compound & space group & method & result \\
\hline
Ti3CrCo2 & P-3m1, No. 164 & r²SCAN+rVV10 & ρ 6.54 g/cc; E_hull (compound itself excluded from the hull) 69 meV per atom; cohesive energy per atom 4.95 eV per atom; density of states at the Fermi energy 0.73 per eV per atom \\
AgCd15Be8O24 & P1, No. 1 & r2SCAN & ρ 6.47 g/cc; E_hull (compound itself excluded from the hull) 95 meV per atom; cohesive energy per atom 4.14 eV per atom \\
Al2GeS & I-42d, No. 122 & r2SCAN & ρ 3.01 g/cc; E_hull (compound itself excluded from the hull) 41 meV per atom; cohesive energy per atom 4.01 eV per atom \\
ZrNbO4F & Cc, No. 9 & r2SCAN & ρ 4.95 g/cc; E_hull (compound itself excluded from the hull) 31 meV per atom; cohesive energy per atom 6.82 eV per atom \\